Computed values

Crystal  Symmetry  System  Method  Remark  Result
bare (111)-oriented nickel surface  -  surface Ni atom (bonded to 9 Ni, and to C of the adsorbate; 0.1 Å above the adsorbate-free surface's top heavy atom) beside the adsorbed product of the step ZnEt2 → ZnEt* + Et*, coverage 1.20 × 10¹⁴ cm⁻²  r2SCAN ΔSCF on r2SCAN+rVV10 geometries  its lab check passed, but had no case like this; the product may have lower forms; about the mean of a spin-split line  Ni 2p3/2 chemical shift referenced to the substrate's own Ni 2p3/2 line -0.04 eV; initial-state Ni 2p3/2 chemical shift referenced to the substrate signal -0.27 eV; screening component of the substrate-referenced nickel 2p3/2 binding-energy shift 0.23 eV
polar orthorhombic hafnium oxide  Pca21  nitrogen-on-oxygen substitution complexed with an interstitial hydrogen atom, charge +2, at a 3-fold site of O, C1 symmetry, local vibrational mode: the 2nd highest of 4, a bend or wag of H across its bond to N  r2SCAN meta-GGA  -  harmonic vibrational frequency 1377 cm^-1; harmonic wavenumber with deuterium substituted for the hydrogen atom of the defect 1020 cm^-1; localised-mode wavenumber in the harmonic approximation for ¹⁵N rather than ¹⁴N on the defect's N site 1375 cm^-1; harmonic frequency ω with an O atom 1.50 Å away from the defect's N labeled as ¹⁸O instead of ¹⁶O 1374 cm^-1
gas-phase allyl/hydride exchange Ni(C3H5)Cp + SiH(CH3)3 → Ni(H)Cp + Si(CH2CHCH2)(CH3)3  -  -  CCSD(T)//ωB97X-D3(BJ)  not checked against measurements; a large T1 diagnostic  enthalpy change from reactants to products at 298 K 156.5 kJ mol⁻¹
O interstitial in amorphous In-Ga-Zn-O (In:Ga:Zn = 3:1:1)  -  site where the 0 charge state forms a peroxide anion, one O coordinated to three In at 2.26, 2.29 and 2.31 Å, the other to two In at 2.27 and 2.28 Å  HSE06 (relaxed in HSE06)  a learned potential made the glass; not checked against measurements, and a related check on crystals missed; the RPA puts such levels lower in energy; one site in one model; includes a lasting rearrangement of the glass  (0/2-) charge transition level below the CBM 0.26 eV